Simulation summary

Task: estimate the r2SCAN with HSE06 band edges result for La on Y's site in YAl3N4 (Cm) (an ordered alloy, in the growth that favours it most, with chemical potentials relative to the elements of -2.05 eV for La and -2.89 eV for Y) (remark: the host itself is unstable; the chemical potentials are unsure; not checked against measurements).
Answer: E_f(q = +2, E_F = E_VBM) 0.92 eV, E_f(q = 0, E_F = E_VBM) 0.97 eV and defect formation energy with E_F halfway between the VBM and CBM 0.97 eV